Compound, Symmetry, Case, Functional, Remark, Result
aqueous cleavage of the Si-N bond of SiCl(OH)2-NHSiH3 (a cluster model of nitride with leftover Cl) by acid hydrolysis with H3O⁺, -, "with 3 extra explicit water molecules and 1 M etchant, via an associative route", PBE0-D3(BJ)/SMD//B3LYP-D4, this method missed its lab check, "Gibbs free energy of the reactant complex relative to the separated reactants at 25 °C 27.6 kJ mol⁻¹; ΔG_TS1 relative to the sum of the isolated reactants (Si–O bond making, T = 25 °C) 57.7 kJ mol⁻¹; Gibbs free energy at 25 °C of adduct intermediate Int1 referenced to the infinitely separated reactants 34.9 kJ mol⁻¹; TS2 free energy referenced to the free reactants (H-transfer step, T = 25 °C) 36.6 kJ mol⁻¹; Gibbs free energy of the second intermediate (adduct) relative to the separated reactants at 25 °C 10.1 kJ mol⁻¹; TS3 free energy vs. free reactants (Si-N bond rupture, 25 °C) 41.2 kJ mol⁻¹"
"Sr-substituted Pbca ZrO₂ (antipolar orthorhombic), Sr/(all cations) = 3.12%, compensating O vacancy site fraction = 1.56%", -, "Zr₃₁SrO₆₃ SQS supercell, one configuration, matched to the polar phase's (111) plane at -1% biaxial strain, own lowest-energy orientation", HSE06 on r2SCAN+rVV10 geometries, not checked against measurements, "top of the occupied states relative to that of the polar orthorhombic Pca2_1 film, anion-aligned -0.12 eV; CBM relative to the polar Pca21 film's CBM, anion-aligned 0.18 eV"
low-density amorphous InGaZnO₄ (4.75 g/cm³), -, "H atom (neighbours Zn at 1.76 Å (which has 3 O), Zn at 1.78 Å (4 O); nearest O at 2.26 and 2.35 Å) with the most spin in its sphere at interstitial H (charge 0; as H on metal; nearest metals Zn at 1.8 Å, Zn at 1.8 Å, In at 2.7 Å, Ga at 2.9 Å and In at 3.1 Å)", HSE06 on r2SCAN geometries, a learned potential made the glass; the structure isn't a minimum in HSE06; this form is never the stable one in HSE06, s-channel spin population in the atom's projector augmented-wave sphere 0.222 electrons
monoclinic HfO₂(1̄11) hydroxylated to 2.3 bridged and 2.3 terminal OH groups/nm², -, "intact adsorbed EtOH, surface coverage 0.76 nm⁻²", r2SCAN on r2SCAN+rVV10 geometries, -, ΔE_vac (adsorbate-covered minus adsorbate-free surface) -0.40 eV
bare W(110) slab, -, "reaction Mo(PhEt)2 → C16H19Mo* + H* (by C-H scission; Mo(PhEt)2 = bis(ethylbenzene)molybdenum) at a full inhibitor layer of acetylacetone (enol) (bound by Hacac → C5H7O2* + ½ H2; 2.7 per nm²), A = 1.48 nm² per cell", r2SCAN+rVV10, an unconfirmed saddle, length of the reacting C–H bond in the transition-state structure 1.54 Å; length of the reacting H–W bond in the transition-state structure 1.82 Å; length of the reacting C–W bond in the transition-state structure 2.47 Å
Cu, "Fm3̄m, #225", "vacancy-gallium pair (Va_Cu–Ga_Cu), most stable configuration on the diffusion path", PBEsol, a rival form or path lies close; this method missed its lab check, "minimum principal component of the elastic dipole tensor (positive = expansive) -1.7 eV; second-largest principal component of the elastic dipole tensor (positive if the defect expands the lattice) -1.5 eV; P1 (elastic dipole principal values ordered P1 ≥ P2 ≥ P3, positive for dilatation of the crystal) -1.2 eV"
Pca2_1 Hf₀.₅Zr₀.₅O₂ (001) slab in vacuum (2 cation layers), -, "polar c axis, alternating Hf and Zr planes, relaxed in-plane lattice parameters, as-cut areas used, clean surfaces labeled by the as-cut polarization", r2SCAN+rVV10, "not checked against measurements; the film left that phase as it relaxed, and what it became depends on the search", mean cation Bader charge QB in cation layer 1 from the positively polarised surface 2.60 e; mean cation Bader charge QB in cation layer 2 from the positively polarised surface 2.60 e
amorphous SiO₂ with 4.1 OH per 100 Å² of surface, -, "reaction C2H3O2* + H* → AcOH at a full inhibitor layer of acetic acid (bound by AcOH + OH* → C2H3O2* + H2O; 3.4 per nm²), A = 1.45 nm² per cell", r2SCAN+rVV10, this method missed its lab check on layers' densities and losses; one patch of a glass that a learned potential made; the slab has a lower form, reaction barrier 1.53 eV; reaction energy with products adsorbed 0.83 eV; ΔE_rxn (separated products) 1.66 eV; energy cost of desorbing the volatile by-product 0.82 eV
gas-phase reaction MoO2Br2 + SiF(OH)(OSiH3)2 → MoO2(OSiF(OSiH3)2)Br + HBr, -, second reactant: a molecular model of a silanol beside a fluoride; surface modeled: silica, PW6B95-D3(BJ)//ωB97X-D3(BJ), not checked against measurements, enthalpy of reaction at 298 K 5.6 kJ mol⁻¹
reaction Ru(dmpd)* + H* → Ru* + Hdmpd* on Ru(10-15), -, "Hdmpd: 2,4-dimethyl-1,3-pentadiene, dmpd: 2,4-dimethylpentadienyl", rev-vdW-DF2, "the saddle is only one stage's, and another may be higher; DFT didn't follow the whole path", stretched Ru-C bond length in the TS geometry (bond breaking) 2.45 Å; C-H separation at the saddle point for the nascent bond 1.15 Å; magnitude of the imaginary frequency at the transition state in the rigid-slab approximation 67 cm^-1; Bader charge on the adsorbate in the transition state (net) -0.29 e; zero-point energy correction to the forward activation energy 0.09 eV
gas-phase reaction RhCp(CO)(NCMe) → RhCp(CO) + MeCN, -, NCMe: acetonitrile, ωB97M(2)//PBE0-D3(BJ), not checked against measurements; a ground state's spin is unsure, ΔH_diss(298 K) of the bond 143.1 kJ mol⁻¹
"Sr-doped, O-deficient tetragonal Hf₀.₇₅Zr₀.₂₅O₂ (P42/nmc) with Sr on 6.25% of cation sites and compensating vacancies on 3.12% of O sites", -, "unstressed, disorder represented by a single Hf₂₃Zr₇Sr₂O₆₂ quasirandom cell", PBEsol, "not checked against measurements; the tetragonal cell is distorted, and is tetragonal only on average", shortest pseudocubic lattice parameter 5.103 Å; median of the three pseudocubic lattice parameters 5.108 Å; largest of the three pseudocubic cell lengths 5.147 Å
pseudomorphic Re/Pt(110), -, -, PBEsol, the same calculation in r2SCAN+rVV10 missed its lab check on wetting, "differential formation energy per atom of monolayer 1, unstrained bulk metal reference (wetting if negative) 0.84 eV; energy cost per atom of growing monolayer 2 from strain-free bulk metal 0.00 eV; energy cost per atom of growing monolayer 3 from strain-free bulk metal -0.26 eV; Δγ = (EML/sub − E_sub − N E_bulk)/A 1.24 J/m2; per-atom atomization energy of the first adsorbed monolayer, to free atoms and the bare substrate 7.95 eV; energy per atom for the first ML to go subsurface, under the outermost substrate layer -1.03 eV"
the gas-phase reaction PF3 → PF2 + F, -, -, ωB97M-V//PBE0-D3(BJ), -, "ΔH_diss(298 K) of the bond 549.6 kJ mol⁻¹; ΔrG (298 K, 1 bar) 505 kJ mol⁻¹; ΔrG (500 K, 1 bar) 475 kJ mol⁻¹; ΔrG (700 K, 1 bar) 445 kJ mol⁻¹"
amorphous In-Zn oxide (In:Zn = 1:1), -, "Zn atom (bonded to 4 O at 1.92 to 2.02 Å), defect-free, quenched sample 3", HSE06 on r2SCAN geometries, such values missed their lab check; a learned potential made the glass, ⁶⁷Zn quadrupolar coupling constant C_Q 22.8 MHz
molybdenite (MoS₂), "P6₃/mmc, #194", scandium incorporated on the molybdenum sublattice (Sc_Mo), DD-RSH-CAM, this method missed its lab check, most positive thermodynamically stable charge state 0.00 e; lowest value of q among the stable charge states -2 e
hydroxylated bixbyite In₂O₃(111) surface with 3.4 bridging OH groups per nm², -, "Mo atom (in ClMoO2; bonded to 2 O and Cl, and to O of the surface) of the adsorbed product of the step O-H* + MoO2Cl2 → O-MoO2Cl* + HCl, surface coverage 0.56 nm⁻²", r2SCAN on r2SCAN+rVV10 geometries, "the product may have lower forms; less sure, as electrons probably drifted into a level that the hole pulls down", "net Bader charge of the core-ionized molybdenum atom, core-hole charge included 2.23 e; adsorbate Bader electron gain in the core-hole state (overstates charge transfer) 0.66"
reaction SiCl₂(NH₃)(g) + e⁻ → SiCl(NH₃)⁺(g) + Cl(g) + 2e⁻, -, -, PBE0-D3(BJ)//ωB97X-D3(BJ), not checked against measurements, minimum energy thermochemically required for the reaction at 0 K 10.67 eV
zinc-blende GaP, "F4̄3m, #216", "interstitial gallium (Gaᵢ), charge-state-specific ground-state geometry", HSE06, not checked against measurements, "Fermi level above EV at which the stable charge state changes between +2 and +1, for a hydrostatic volume change of -1.5% 0.521 eV; Fermi level above EV at which the stable charge state changes between +2 and +1, for a hydrostatic volume change of +1.5% 0.574 eV; defect level E(+2/+1) − Ev, (001) biaxial strain of -2% 0.431 eV; defect level E(+2/+1) − Ev, (001) biaxial strain of +2% 0.457 eV; ε(+2/+1) − E_VBM under [110] uniaxial stress at -1% strain 0.478 eV; ε(+2/+1) − E_VBM under [110] uniaxial stress at +1% strain 0.523 eV"
amorphous Al2O3 with 7.2 F per nm², -, "reaction Al* + 3 F* + 2 CO(g) → Al vacancy + AlF3(CO)2(g) at a top Al atom (originally bonded to 2 O and 2 F), 1.11 nm² cell", HSE06-D3(BJ)//r2SCAN+rVV10, "not checked against measurements; one patch of a glass that a learned potential made; the surface is metastable, as it has a lower form", net reaction energy per atom removed 2.14 eV
gas-phase reaction Sn(NHMe)4 → Sn(NHMe)3 + NHMe, -, -, a collision-limit estimate on ωB97M-V//PBE0-D3(BJ), not checked against measurements, log10 of an upper bound on the high-pressure rate constant in s⁻¹ at 200 °C -10.1; log10 of an upper bound on the high-pressure rate constant in s⁻¹ at 300 °C -4.9; log10 of an upper bound on the high-pressure rate constant in s⁻¹ at 400 °C -1.3
Si₃₀C₁₀O₅₅H₃₀ model of organosilicate glass (SiCOH) with a methyl-to-silicon ratio of 1:3, -, "one CH4 molecule, at the bottleneck of one simulation cell, centered 1.53 Å from the nearest atom of the unperturbed glass, shortest guest–host contact H···H 2.12 Å", transition-state theory on r2SCAN+rVV10, not checked against measurements; the glass is a bond-switching model; a lower path may be missing; uncertain by an order of magnitude or more; a real film may be far more permeable, "log₁₀ gas permeability in mol·m/(m²·s·Pa), that cell, dilute limit, 25 °C -27.3; log₁₀ gas permeability in mol·m/(m²·s·Pa), that cell, dilute limit, 200 °C -22.6; log₁₀ gas permeability in mol·m/(m²·s·Pa), that cell, dilute limit, 400 °C -20.2"
clean C54-TiSi₂(001), -, "Zn atom (bonded to 2 C, and to 2 Si and 2 Ti of the surface) of intact adsorbed ZnEt2, surface coverage 0.64 nm⁻²", RPBE ΔSCF on r2SCAN+rVV10 geometries, "its lab check passed, but had no case like this; the thin slab distorts; the surface is metastable, as it has a lower form; its calibration, in a metal, may not carry over", Zn 2p3/2 core-electron binding energy (CEBE) from EF on a scale anchored to one measured line 1021.49 eV
one Fe atom on free-standing monolayer 1H-MoS2 with O in place of both S atoms of one column, -, -, rev-vdW-DF2 on r2SCAN+rVV10 geometries, the same calculation in r2SCAN+rVV10 missed its lab check; a site away from the opening is lower, "binding energy at the most stable site, relative to the free atom (positive = bound) 2.11 eV; energy at the most stable site relative to an adatom on the pristine sheet 0.18 eV"